Q: What does r²SCAN+rVV10 give for an inhibitor layer of pinacolborane (bound by HBpin → BC6H12O2* + ½ H2) on clean (110) surface of tungsten (supercell area 1.48 nm², surface density 0.7 molecules per nm²) (remark: this form may be reached only by further steps)?
A: The fractional surface coverage by the molecules' van der Waals spheres is 0.26, the diameter of the largest pinhole in the layer is 7.8 angstrom and the mean thickness of the molecular layer, from the surface to each molecule's top atom is 5.5 angstrom.

Q: What does r²SCAN+rVV10 give for an inhibitor layer of aniline (bound by aniline + OH* → C6H6N* + H2O) on amorphous Al$_{2}$O$_{3}$ with 7.2 OH/nm² (supercell area 1.11 nm², surface density 0.9 molecules per nm²) (remark: one patch of a glass that a learned potential made; the slab has a lower form)?
A: The fractional surface coverage by the molecules' van der Waals spheres is 0.34, the diameter of the largest pinhole in the layer is 7.4 angstrom and the mean thickness of the molecular layer, from the surface to each molecule's top atom is 2.2 angstrom.

Task: estimate the r²SCAN+rVV10 result for an inhibitor layer of aniline (bound by aniline → C6H6N* + H*, opening a bond of the surface) on methylated amorphous SiO$_{2}$ with 2.8 Si-CH$_{3}$/nm² and 1.4 OH/nm² (model of SiOCH) (supercell area 1.45 nm², surface density 0.7 molecules per nm²) (remark: one patch of a glass that a learned potential made; sensitive to the site; the slab may have a lower form; this layer may not form).
Answer: fractional surface coverage by the molecules' van der Waals spheres 0.27, diameter of the largest pinhole in the layer 9.6 angstrom and mean thickness of the molecular layer, from the surface to each molecule's top atom 3.7 angstrom

Task: estimate the r²SCAN+rVV10 result for an inhibitor layer of hexanethiol (bound by HexSH → C6H13S* + ½ H2) on TiN(100) (clean surface) (supercell area 1.78 nm², surface density 0.6 molecules per nm²).
Answer: fractional surface coverage by the molecules' van der Waals spheres 0.25, diameter of the largest pinhole in the layer 8.9 angstrom and mean thickness of the molecular layer, from the surface to each molecule's top atom 4.4 angstrom

Task: estimate the r²SCAN+rVV10 result for an inhibitor layer of trimethoxy(propyl)silane (bound by Si(nPr)(OMe)3 → SiC6H15O3* + ½ H2) on clean (0001) surface of ruthenium (supercell area 1.57 nm², surface density 0.6 molecules per nm²).
Answer: fractional surface coverage by the molecules' van der Waals spheres 0.33, diameter of the largest pinhole in the layer 7.5 angstrom and mean thickness of the molecular layer, from the surface to each molecule's top atom 6.3 angstrom